Experiment gives CuAlS2 (I-42d) a hole mass of 1.1 m_e (single crystal, heavy holes, topmost valence band V1, from exciton translation mass 1.0-1.3, exciton reflectivity analysis). We ran r²SCAN, averaged at 300 K on chalcopyrite copper aluminum disulfide and found that its mean hole effective mass mh* is 1.60 m_0.